{"compound": "N2 interstitial in amorphous Ga-Zn oxide with a cation ratio of Ga:Zn = 1:2", "system": "mean over sites beside voids, Fermi level at the conduction band minimum, against N2 gas", "method": "HISS", "remark": "a learned potential made the glass; not checked against measurements; without dispersion", "formation energy in charge state 0 [eV]": 0.48}
{"compound": "the reaction NH2* + O* → NH* + OH* on Al/Cu-terminated η2-CuAl(001) (axes b < c < a)", "method": "RPBE//rev-vdW-DF2", "remark": "not checked against measurements", "reaction energy with each species adsorbed separately [eV]": 0.76}